Simulation summary

formula & system & functional & remark & quadrupole coupling C_Q of ¹⁷O [MHz] & field-gradient asymmetry η \\
\hline
amorphous indium-gallium oxide (1:1 In:Ga) & O atom (bonded to 2 In and 1 Ga at 1.83 to 2.14 Å), pristine structure from quench run 7 & r2SCAN & such values missed their lab check; a learned potential made the glass & 4.25 & 0.59 \\